Calculated properties

C11H14BCoF4 (#9) / r2SCAN+rVV10 / B quadrupolar coupling constant CQ (absolute value): 0.083 MHz / highest B NQR frequency: 0.046 MHz
HfCoSr4O8 (#65) / r2SCAN+U / Hf quadrupolar coupling constant CQ (absolute value): 870 MHz / highest Hf NQR frequency: 186 MHz